Computed values

At the PBEsol level, Hf6MnSn2 (P-62m) shows a density of states within about 0.4 eV of the Fermi level of 0.868 states/eV per atom.
At the WC level, a neutral missing gallium atom (8-fold site) in intermetallic Sr₂MgPt₄Ga₃ (#115) (40-atom simulation cell, with respect to the elemental phases) (remark: doubtful: it includes the strain energy of another functional's geometry) shows a formation energy of 2.05 eV.
According to r2SCAN+D3(BJ)-ATM, a sheet of zirconium selenide (ZrSe₂) (#166) (1L nanosheet) has an electron effective mass of 0.41 electron masses.
According to SevenNet-l3i5 (machine-learned potential), intermetallic Zr₄Zn₆Al₃Sn₃ (#69) has a volume of 18.2 Å³ per atom.
According to HISS+SOC, a sheet of PoBiBr (#156) (thickness of 3 layers) (remark: doubtful: the gap is so narrow that the bands may be crossed or inverted) has a calculated smallest direct gap of 0.067 eV.
At the PBEsol level, a gallium atom occupying a zinc lattice site in zinc aluminum selenide (ZnAl₂Se₄) (#111) (1 of 8 replaced) (remark: doubtful) shows a net spin moment of the cell of 0.500 μB and a largest spin moment on one atom of 0.121 μB.
At the r2SCAN level, the (110) facet of intermetallic Ti₄WRu₃ (#123) (6.5 Å thick layer) shows a density of states within about 0.2 eV of the Fermi level of 0.976 states/eV per atom.
At the r2SCAN+SOC level, a neutral Ru vacancy (next to 6 Al, 2 Nb and 6 Ru) in NbRu5NiAl5 (I-4m2) (24-atom cell, from the pure elements) (remark: doubtful: it includes the strain energy of another functional's geometry) shows a formation energy of 1.94 eV.
At the PBEsol+DMFT level, AgCuBrCl₃ (#1) shows a calculated band gap of 0.00 eV.
At the r2SCAN level, an yttrium atom occupying a uranium lattice site in uranium ruthenium silicide (URu₂Si₂) (#12) (1 of 6 replaced) (remark: doubtful: it includes the strain energy of another functional's geometry) shows a substitution energy of -0.86 eV.
At the HSE06 level, a lithium atom occupying a palladium lattice site in intermetallic Pt₅Pd (#123) (1 of 4 replaced) shows a substitution energy of -1.60 eV.
According to HISS, the (010) surface of SbGaS2Te (Cc) (9.3 Å film) has a calculated band gap of 1.47 eV.